At the PBE level, open-framework Si (Si24) (remark: without LO-TO splitting) shows a top zone-centre optical mode of 518 cm⁻¹. As measured, Si (diamond, Fd-3m) has a highest zone-centre phonon of 521 cm⁻¹ (Raman scattering).

According to r²SCAN, GaInN$_{2}$ (space group R$\bar{3}$m, no. 166) (remark: without LO-TO splitting) has a top zone-centre optical mode of 593 cm⁻¹.